Computed values

compound, system, theory, remark, result
"Ga-substituted Si3Ge (P-4m2, 1.56% of Ge atoms replaced, dopant density 1.9×10²⁰ cm⁻³)", "neutral dopants arranged periodically in an ordered alloy, fixed undoped r2SCAN cell, without spin-orbit interaction", r2SCAN, not checked against measurements, "host-core-aligned shift of the valence band maximum (VBM) with doping 0.044 eV; unfolded spectral weight of the valence band maximum 94 %; Ga contribution to the valence band maximum 2.1 %; change in CBM energy due to doping, with the host atom cores as reference 0.018 eV; spectral weight PKm(k) of the conduction band edge state 99 %; atom-projected weight of Ga at the conduction band edge EC 0.4 %"
"Sb_Mg-doped MgZnO2 (Pmc21) at 12.5% site fraction, 2.6×10²¹ Sb/cm³", "chemically ordered alloy, neutral supercell dopants, host r2SCAN lattice constants, m site symmetry, SOC neglected", HSE06 on r2SCAN geometries, "not checked against measurements; the host is distorted throughout the cell; another form is close in energy, and other methods may prefer it", host-core-aligned shift of the valence band maximum (VBM) with doping -0.038 eV; unfolded spectral weight of the valence band maximum 78 %; Sb contribution to the valence band maximum 0.2 %; spin splitting at the top of the valence band (E_minority − E_majority) 0.028 eV
heavily zinc-doped GaAlAs2 (P-4m2) with 12.5% gallium-site substitution (1.4×10²¹ cm⁻³), "neutral dopants arranged periodically in an ordered alloy, fixed undoped r2SCAN cell, without spin-orbit interaction", r2SCAN, not checked against measurements, "host-core-aligned shift of the valence band maximum (VBM) with doping 0.134 eV; unfolded spectral weight of the valence band maximum 96 %; Zn contribution to the valence band maximum 3.6 %; change in CBM energy due to doping, with the host atom cores as reference 0.176 eV; spectral weight PKm(k) of the conduction band edge state 96 %; atom-projected weight of Zn at the conduction band edge EC 3.0 %"
MgZnO2 (Pmc21) with Al on 6.25% of the Mg sites (1.3×10²¹ cm⁻³), "ordered alloy, periodic array of neutral dopants, at the undoped r2SCAN lattice, no spin-orbit coupling", TASK on r2SCAN geometries, not checked against measurements, "host-core-aligned shift of the valence band maximum (VBM) with doping -0.046 eV; unfolded spectral weight of the valence band maximum 94 %; Al contribution to the valence band maximum 0.1 %; change in CBM energy due to doping, with the host atom cores as reference -0.169 eV; spectral weight PKm(k) of the conduction band edge state 99 %; atom-projected weight of Al at the conduction band edge EC 1.1 %"
"GaN (hexagonal, P63mc) with 6.25% Ti occupancy on the Ga site (2.7×10²¹ cm⁻³)", "periodic charge-neutral dopants, lattice of the undoped crystal from r2SCAN, site point group m, no spin-orbit coupling", TASK on r2SCAN geometries, "not checked against measurements; another form is close in energy, and other methods may prefer it; dopant states pin the Fermi level, so the carrier count is an estimate", "host-core-aligned shift of the valence band maximum (VBM) with doping -0.113 eV; unfolded spectral weight of the valence band maximum 87 %; Ti contribution to the valence band maximum 0.7 %; spin splitting at the top of the valence band (E_minority − E_majority) 0.005 eV; change in CBM energy due to doping, with the host atom cores as reference 0.098 eV; spectral weight PKm(k) of the conduction band edge state 96 %"
F-43m InP host with thallium incorporated at 1.56% of the indium lattice positions (3.1×10²⁰ cm⁻³), "periodically repeated neutral impurity, at the pure host's r2SCAN+rVV10 lattice constants, SOC not included", TASK on r2SCAN geometries, not checked against measurements, "host-core-aligned shift of the valence band maximum (VBM) with doping 0.009 eV; unfolded spectral weight of the valence band maximum 100 %; Tl contribution to the valence band maximum 0.5 %; change in CBM energy due to doping, with the host atom cores as reference -0.049 eV; spectral weight PKm(k) of the conduction band edge state 93 %; atom-projected weight of Tl at the conduction band edge EC 4.9 %"
MgZnO2 (Pmc21) with Sn on 3.12% of the Zn sites (6.6×10²⁰ cm⁻³), "ordered alloy, periodic array of neutral dopants, at the undoped r2SCAN lattice, no spin-orbit coupling", LAK on r2SCAN geometries, not checked against measurements, host-core-aligned shift of the valence band maximum (VBM) with doping -0.014 eV; unfolded spectral weight of the valence band maximum 95 %; Sn contribution to the valence band maximum 0.0 %
"MoSe2 (2H polytype, P63/mmc) containing 5.0×10²⁰ Cl atoms per cm³ on 1.56% of its Se lattice sites", "bulk, supercell with neutral dopants, fixed undoped r2SCAN+rVV10 lattice, Wyckoff site symmetry 3m, spin-orbit coupling omitted", LAK on r2SCAN+rVV10 geometries, "not checked against measurements; another form is close in energy, and other methods may prefer it", "host-core-aligned shift of the valence band maximum (VBM) with doping -0.021 eV; unfolded spectral weight of the valence band maximum 99 %; Cl contribution to the valence band maximum 0.1 %; change in CBM energy due to doping, with the host atom cores as reference -0.073 eV; spectral weight PKm(k) of the conduction band edge state 57 %; atom-projected weight of Cl at the conduction band edge EC 2.4 %"
R3m InGaZnO4 with 11.1% of the Zn atoms replaced by Lu (1.4×10²¹ cm⁻³), "crystalline, separate Ga and Zn layers, periodic dopants (q = 0), undoped r2SCAN cell, w/o SOC", HSE06 on r2SCAN geometries, not checked against measurements, "host-core-aligned shift of the valence band maximum (VBM) with doping -0.166 eV; unfolded spectral weight of the valence band maximum 73 %; Lu contribution to the valence band maximum 0.5 %; change in CBM energy due to doping, with the host atom cores as reference -0.147 eV; spectral weight PKm(k) of the conduction band edge state 99 %; atom-projected weight of Lu at the conduction band edge EC 1.4 %"
F-43m SiGe host with vanadium incorporated at 1.56% of the silicon lattice positions (3.7×10²⁰ cm⁻³), "neutral dopants arranged periodically in an ordered alloy, fixed undoped r2SCAN cell, without spin-orbit interaction", LAK on r2SCAN geometries, not checked against measurements, "host-core-aligned shift of the valence band maximum (VBM) with doping -0.012 eV; unfolded spectral weight of the valence band maximum 92 %; V contribution to the valence band maximum 6.8 %; spin splitting at the top of the valence band (E_minority − E_majority) 0.074 eV; change in CBM energy due to doping, with the host atom cores as reference 0.023 eV; spectral weight PKm(k) of the conduction band edge state 90 %"
heavily carbon-doped GaAlAs2 (P-4m2) with 12.5% gallium-site substitution (1.4×10²¹ cm⁻³), "neutral dopants arranged periodically in an ordered alloy, fixed undoped r2SCAN cell, without spin-orbit interaction", r2SCAN, not checked against measurements; its carriers are neither clearly free nor bound, host-core-aligned shift of the valence band maximum (VBM) with doping -0.020 eV; unfolded spectral weight of the valence band maximum 94 %; C contribution to the valence band maximum 1.0 %
Mo-doped cubic SrTiO3 (Pm-3m) with 6.25% of the Ti sites substituted (1.0×10²¹ cm⁻³), "periodic array of neutral dopants, at the undoped r2SCAN lattice, site symmetry m-3m, no spin-orbit coupling", TASK on r2SCAN geometries, "not checked against measurements; another form is close in energy, and other methods may prefer it; its carriers are neither clearly free nor bound", host-core-aligned shift of the valence band maximum (VBM) with doping -0.055 eV; unfolded spectral weight of the valence band maximum 99 %; Mo contribution to the valence band maximum 0.0 %; spin splitting at the top of the valence band (E_minority − E_majority) -0.008 eV
"Mg-substituted InAlP2 (P-4m2, 6.25% of Al atoms replaced, dopant density 6.8×10²⁰ cm⁻³)", "neutral dopants arranged periodically in an ordered alloy, fixed undoped r2SCAN cell, without spin-orbit interaction", r2SCAN, not checked against measurements, "host-core-aligned shift of the valence band maximum (VBM) with doping 0.044 eV; unfolded spectral weight of the valence band maximum 98 %; Mg contribution to the valence band maximum 0.3 %; change in CBM energy due to doping, with the host atom cores as reference 0.051 eV; spectral weight PKm(k) of the conduction band edge state 98 %; atom-projected weight of Mg at the conduction band edge EC 0.3 %"
F-43m ZnTe host with aluminum incorporated at 1.56% of the zinc lattice positions (2.8×10²⁰ cm⁻³), "periodically repeated neutral impurity, at the pure host's r2SCAN+rVV10 lattice constants, SOC not included", TASK on r2SCAN geometries, not checked against measurements, "host-core-aligned shift of the valence band maximum (VBM) with doping -0.028 eV; unfolded spectral weight of the valence band maximum 98 %; Al contribution to the valence band maximum 0.1 %; change in CBM energy due to doping, with the host atom cores as reference -0.044 eV; spectral weight PKm(k) of the conduction band edge state 97 %; atom-projected weight of Al at the conduction band edge EC 2.2 %"
3C-SiC (F-43m) with Pb on 6.25% of the Si sites (3.0×10²¹ cm⁻³), "periodic array of neutral dopants, at the undoped r2SCAN lattice, no spin-orbit coupling", HSE06 on r2SCAN geometries, not checked against measurements, "host-core-aligned shift of the valence band maximum (VBM) with doping 0.051 eV; unfolded spectral weight of the valence band maximum 81 %; Pb contribution to the valence band maximum 6.6 %; change in CBM energy due to doping, with the host atom cores as reference 0.099 eV; spectral weight PKm(k) of the conduction band edge state 93 %; atom-projected weight of Pb at the conduction band edge EC 6.2 %"
"Sn_Zn-doped MgZnO2 (Pmc21) at 6.25% site fraction, 1.3×10²¹ Sn/cm³", "neutral dopants arranged periodically in an ordered alloy, fixed undoped r2SCAN cell, without spin-orbit interaction", HSE06 on r2SCAN geometries, not checked against measurements, host-core-aligned shift of the valence band maximum (VBM) with doping -0.026 eV; unfolded spectral weight of the valence band maximum 87 %; Sn contribution to the valence band maximum 0.0 %
heavily titanium-doped 3C-SiC (F-43m) with 1.56% silicon-site substitution (7.6×10²⁰ cm⁻³), "periodic neutral impurities, r2SCAN lattice of the undoped host, spin-orbit coupling neglected", HSE06 on r2SCAN geometries, not checked against measurements, "host-core-aligned shift of the valence band maximum (VBM) with doping -0.046 eV; unfolded spectral weight of the valence band maximum 98 %; Ti contribution to the valence band maximum 0.9 %; change in CBM energy due to doping, with the host atom cores as reference 0.000 eV; spectral weight PKm(k) of the conduction band edge state 96 %; atom-projected weight of Ti at the conduction band edge EC 3.6 %"
F-43m AlP host with magnesium incorporated at 1.56% of the aluminum lattice positions (3.8×10²⁰ cm⁻³), "periodic neutral impurities, r2SCAN lattice of the undoped host, spin-orbit coupling neglected", TASK on r2SCAN geometries, not checked against measurements, "host-core-aligned shift of the valence band maximum (VBM) with doping 0.069 eV; unfolded spectral weight of the valence band maximum 84 %; Mg contribution to the valence band maximum 0.8 %; change in CBM energy due to doping, with the host atom cores as reference 0.026 eV; spectral weight PKm(k) of the conduction band edge state 99 %; atom-projected weight of Mg at the conduction band edge EC 0.2 %"
F-43m AlSb host with silicon incorporated at 1.56% of the antimony lattice positions (2.7×10²⁰ cm⁻³), "periodically repeated neutral impurity, at the pure host's r2SCAN+rVV10 lattice constants, SOC not included", TASK on r2SCAN geometries, not checked against measurements, "host-core-aligned shift of the valence band maximum (VBM) with doping 0.045 eV; unfolded spectral weight of the valence band maximum 98 %; Si contribution to the valence band maximum 1.6 %; change in CBM energy due to doping, with the host atom cores as reference 0.019 eV; spectral weight PKm(k) of the conduction band edge state 100 %; atom-projected weight of Si at the conduction band edge EC 0.4 %"